Calculated properties

Compound  Symmetry  Functional  Enthalpy of formation [eV per atom]
TiRu$_{2}$Ge  #123  GAM  -0.77